First-principles data

## Co4SbAs3S4 in R3
PET-OMat-S+D3(BJ) (machine-learned potential) results
polycrystalline transverse sound velocity: 3.827 km s⁻¹
Debye temperature (elastic): 516.8 K

## CdCuMg₂O₈Zn₄ in Pm, no. 6
SevenNet-0 (machine-learned potential) results
polycrystalline transverse sound velocity: 2.541 km s⁻¹
Debye temperature (elastic): 365.1 K